Simulation summary

trigonal Ag2Te3Se (space group P-3m1, No. 164)
functional: r2SCAN+rVV10, from the optical spectrum
plasma energy of the free electrons: 3.02 eV

trigonal Pb4NbSe2 (space group P3m1, No. 156), wavelength: 633, thickness: 10
functional: r2SCAN+rVV10, from the optical spectrum
plasma energy of the free electrons: 5.27 eV